DFT-HSE06 gives orthorhombic Cs$_{3}$(CO$_{3}$)Cl [Pnma, no. 62] a theoretical least direct gap of 4.42 eV and a theoretical band gap with spin-orbit coupling of 4.42 eV.
DFT-HSE06 gives tetragonal Zn$_{3}$BeO$_{4}$ [I$\bar{4}$2m, no. 121] a theoretical least direct gap of 3.37 eV, a density of 5.38 g/cm³ and an energy above competing phases of 50 meV/atom.
DFT-HSE06 predicts that PrInO3 [Pnma] (remark: 4f levels left out) has a theoretical least direct gap of 4.21 eV and a theoretical band gap with spin-orbit coupling of 4.21 eV.
DFT-HSE06 gives monoclinic lutetium hafnate [C2/m, no. 12] a theoretical least direct gap of 5.97 eV and a theoretical band gap with spin-orbit coupling of 5.75 eV.